Simulation summary

An O atom (neighbours Ga at 1.75 Å (which has 3 O), Zn at 1.98 Å (5 O), Zn at 2.01 Å (4 O); 3.06 Å from the defect) at an O vacancy (charge +2; the missing O was bonded to 2 Ga and 1 Zn; nearest metals Ga at 2.3 Å, Ga at 2.8 Å, Zn at 3.4 Å and In at 4.0 Å) in low-density a-InGaZnO4 (ρ = 5.24 g/cm³) was studied in LAK on r2SCAN geometries (remark: such values missed their lab check; a learned potential made the glass), where its ¹⁷O NMR quadrupolar coupling parameter C_Q equals -5.23 MHz and its η (EFG) equals 0.75.